Compound	Symmetry	Case	Theory	Remark	Result	expt.
zirconium gallium oxide Zr6Ga2O	Fm-3m	-	the study of doping limits (r2SCAN, against HSE06's band edges)	-	n-type doping limit below the conduction band minimum -0.57 eV; p-type doping limit above the VBM 0.00 eV	-
Pt-In compound PtIn2	Fm-3m	-	r2SCAN+rVV10	-	density ρ 10.89 g/cm3; cohesive energy per atom 4.39 eV atom⁻¹; DOS at the Fermi level 0.361 per eV per atom	density = 10.94 g/cm³ (damiaoite)
titanium gallium carbide Ti3Ga2C2	R-3m	(0001) slab	r2SCAN	-	surface energy per unit area 0.9 J/m^2	-
Ho2Au3Al4Si2	Cmmm	-	r2SCAN	4f moments left out	magnetic moment 0.0 μB per atom	-
platinum telluride Pt5Te4	P21/c	Zn_i	r2SCAN	-	binding energy of a single interstitial Zn atom -0.65 eV; single-Zn insertion potential -0.33 V; excess volume of the cell with one added Zn atom over the pristine cell 13.5 Å³; net cell magnetic moment change ΔM for one added Zn atom 0.00 μ_B	-
Th-Al compound Th5Al6	Cmmm	-	r2SCAN	-	modulus of rigidity (G) 44 GPa; Young modulus 111 GPa	-
scandium titanium nitride Sc5Ti3N8	R-3m	-	r2SCAN+rVV10	-	magnetic moment 0.0 μB per atom	-
ordered Mg0.25Cd0.75S(100) surface	P-43m	-	r2SCAN+rVV10	-	surface energy per unit area 0.8 J/m^2	-
Chevrel-phase Mo6AgSe8	-	-	r2SCAN	-	heat of formation -0.6 eV atom⁻¹	-
MgHg4Te5	I-4m2	(1110) surface	r2SCAN	-	r2SCAN E_ads(CH4, molecular) -0.15 eV	-
scandium platinum silicide ScPtSi	Pnma	(101) slab	RPBE	-	RPBE E_ad(CO) -1.10 eV; energy of fluorine adsorption with the revised Perdew–Burke–Ernzerhof (RPBE) functional -1.86 eV; RPBE adsorption energy difference (CO minus F) 0.76 eV	-
yttrium scandium oxide YSc3O6	Ia-3	Mn_Sc	r2SCAN, against HSE06's band edges	-	donor ionization energy 3.22 eV; acceptor ionization energy ΔE_A from the valence band edge 2.89 eV; ionisation energy of the defect's deepest level with respect to the closer band edge 2.52 eV	-
hafnium chromium carbide Hf2Cr2C3	C2/m	-	r2SCAN	-	heat of formation -0.6 eV atom⁻¹	-
ThPb	I41/amd	(112) surface	r2SCAN	-	surface energy per unit area 0.8 J/m^2	-
V7AuCu16Cs8Se32	P1	-	r2SCAN+rVV10	the magnetic order is undecided	magnetic moment 0.0 μB per atom	-
calcium nickel germanide CaNiGe2	Cmcm	-	PBEsol	-	B_0 85 GPa	-